SnGa4Sb2Te [I-42m], temperature: 900, carriers: electrons, doping: 19
functional: r²SCAN
polar optical phonon scattering rate of electrons in the pure crystal at 900 K: 17.1 per ps
deformation potential constant E_1 for electrons: 8.1 eV
electronic contribution to the dielectric constant as entered in AMSET: 15.6